Calculated properties

amorphous-phase Si3N4, reaction Si-N + H2S → Si-SH + H-N of one molecule with one Si-N bond, single reaction site picked for a low TS: breaking bond 1.82 Å, first shell of attacked Si 4 N, first shell of leaving N 3 Si, angles to the bond at leaving atom 90° and 134° / PBE0-D3(BJ) on r2SCAN+rVV10 geometries (remark: a learned potential made the glass; the molecule is no longer intact at the start) / calculated E_g (supercell, Γ, pre-reaction complex): 5.05 eV
cleavage of the Si–O bond by aqueous OH⁻ in the Si(OH)3-OSi(OH)3 cluster model of SiO2, extra explicit waters: 6, etchant: 1 M, mechanism: associative / LC-ωPBE-D3(BJ)/SMD//B3LYP-D4 (remark: this method missed its lab check; the change with temperature is unreliable) / common logarithm of the transition-state theory (TST) rate per bond per second in 1 molar etchant at 80 °C: 3.7
bare monoclinic ZrO2(-111), surface Zr atom (bonded to 6 O, and to O of the adsorbate; 1.4 Å below the adsorbate-free surface's top heavy atom) beside intact adsorbed MoO2Cl2, coverage 0.75 per nm² / r2SCAN ΔSCF on r2SCAN+rVV10 geometries (remark: its lab check passed, but had no case like this; at best metastable, as a reacted form is lower; less sure for a transition metal in a compound) / ΔE_B(Zr 3d5/2) relative to the substrate line: -0.07 eV / initial-state contribution to the substrate-referenced zirconium 3d5/2 binding-energy shift: -0.12 eV / final-state contribution to the Zr 3d5/2 core-level shift relative to the substrate peak: 0.05 eV
H interstitial near the amorphous HfO2/amorphous SiO2 interface, host a-HfO2, depth from interface 2: 5.5 Å, bonded neighbors: 1 O at q = +2, 3 Hf at q = -1 / TASK (remark: one site in one model; a metastable level in HSE06; the H stays a proton, with its electrons on the stack's own atoms; the same calculation in HSE06 missed its lab check) / ε(0/-1) − E_VBM, a-HfO2: 1.89 eV